Computed values

Compound; Space group; Case; Method; Maximum distance from Ni to its first-shell neighbors [Å]; Mean lateral strain ε_lat [%]
Ni3Ga2Sn2; Cm; +2% uniaxial strain along [100]; PBE; 2.833; -0.626